Simulation summary

Task: estimate the HSE06 ΔSCF on r2SCAN+rVV10 geometries result for a C atom (in C2H7Si; bonded to 3 H and Si; one of 2 alike) of reacted SiHMe3 (split into C2H7Si (on N and Si) and CH3 (on Si)) on bare β-Si3N4(0001) (coverage 0.67 per nm²) (remark: its lab check passed, but had no case like this; the surface is metastable, as it has a lower form; other products may be lower).
Answer: binding energy Eb of the carbon 1s level with respect to the vacuum level of the surface without adsorbates (calibrated to one measured line) 289.94 eV

Q: What does r2SCAN ΔSCF on r2SCAN+rVV10 geometries give for a C atom (bonded to 3 H and N; one of 8 alike) of intact adsorbed Sn(NMe2)4 on hydroxyl-covered monoclinic HfO₂(1̄11) with OH densities of 2.3 nm⁻² (terminal) and 2.3 nm⁻² (bridging) (surface coverage 0.76 nm⁻²) (remark: its lab check passed, but had no case like this; at best metastable, as a reacted form is lower)?
A: The binding energy Eb of the carbon 1s level with respect to the vacuum level of the surface without adsorbates (calibrated to one measured line) is 290.40 eV.

Q: What does r2SCAN ΔSCF on r2SCAN+rVV10 geometries give for a C atom (in a molecule with no bond to the surface; bonded to 2 H and 2 C; one of 2 alike) of intact adsorbed trimethyl(pyrrolidino)silane on surface-hydroxylated (0001) α-Al₂O₃ (areal density of bridging OH = 15.3 nm⁻²) (surface coverage 0.73 nm⁻²) (remark: its lab check passed, but had no case like this)?
A: The binding energy Eb of the carbon 1s level with respect to the vacuum level of the surface without adsorbates (calibrated to one measured line) is 289.50 eV.